Simulation summary

Task: estimate the r2SCAN result for CsRbAt2 (space group I41/amd).
Answer: atomic volume 59 Å^3/atom

Q: What does r2SCAN give for BiSeI (space group P3m1)?
A: The ion-clamped dielectric constant (r²SCAN) is 10.26.

Task: estimate the PBE result for sulvanite copper tantalum sulfide.
Answer: crystallographic density Dx 4.85 g/cc, energy relative to competing phases -82 meV per atom and cohesive energy 4.49 eV atom⁻¹

Task: estimate the r²SCANh result for hexagonal zinc selenide.
Answer: net magnetic moment μ 0.0 μ_B/atom